K<sub>2</sub>TeSe<sub>2</sub> (Imm2, no. 44) by r²SCAN, of the electrons alone -> refractive index 2.545, birefringence 1.275
sodium zinc phosphide NaZnP (P4/nmm, no. 129) by r²SCAN, of the electrons alone -> refractive index 2.804, birefringence 0.456
lithium bismuth indium sulfide Li<sub>2</sub>BiInS<sub>4</sub> (C2/c, no. 15) by r²SCAN, of the electrons alone, at long wavelengths -> refractive index 2.976, birefringence 0.346
CuSeCN (P63mc) by r²SCAN, of the electrons alone -> refractive index 2.133, birefringence 0.437
scandium oxide Sc<sub>16</sub>O<sub>21</sub> (P-1, no. 2) by r²SCAN, of the electrons alone, at long wavelengths -> refractive index 2.649, birefringence 0.182
Na4Zr2Si3O12 (R-3c) by r²SCAN, of the electrons alone, at long wavelengths -> refractive index 1.711, birefringence 0.032; vs measured: refractive index 1.692 (at 589 nm, least principal value)
cesium lithium zirconium telluride CsLiZrTe<sub>3</sub> (Cmcm, no. 63) by r²SCAN, of the electrons alone, at long wavelengths -> refractive index 3.047, birefringence 1.228
Li<sub>2</sub>InSbS<sub>4</sub> (P2/c, no. 13) by r²SCAN, of the electrons alone, at long wavelengths -> refractive index 3.346, birefringence 0.603